Computed values

C₂H₆ on an otherwise clean Ir(111) surface, coverage 0.98 per nm², intact; vdW-DF2 (remark: the same calculation in r2SCAN+rVV10 missed its lab check); adsorption energy (negative if bound): -0.23 eV
SiMe2(NMe2)2 adsorbed on bare monoclinic WO3(001), coverage 0.92 per nm², intact; rev-vdW-DF2//r2SCAN+rVV10 (remark: not checked against measurements; the gap nearly closes, so it's sensitive to the cell and method); adsorption energy (negative if bound): -1.06 eV
atomic O adsorbed on θ-TaN(0001), with a full layer of NH in the places of the next N, coverage 1.12 per nm²; RPBE (remark: not checked against measurements; an idealized termination; a bond of the surface opens); adsorption energy (negative if bound): -5.21 eV; binding energy relative to ½ O₂ (negative = more stable than ½ O₂): -2.31 eV
H₂(ads) on PF₃-precovered Rh(111) with a PF₃ areal density of 3.0 × 10^14 cm⁻², 1.01 nm² cell; rev-vdW-DF2 (remark: this method missed its lab check on clean surfaces; it may split as it lands); adsorption energy E_ads (negative = bound): -0.47 eV; shift in adsorption energy vs. the clean surface (positive if weaker): 0.00 eV